| compound | symmetry | system | functional | remark | emission bandwidth at 0 K for hole capture by a center of charge -4 [eV] |
|---|---|---|---|---|---|
| monoclinic hafnium(IV) oxide | P2₁/c | Re substitutional on Hf, total magnetization (μB): 0 for q = -3, 1 for q = -4, metastable minimum for q = -3 | HISS | one charge is never the lowest (negative U); a lower electronic state was found; the host also self-traps holes; such values missed their lab check | 0.51 |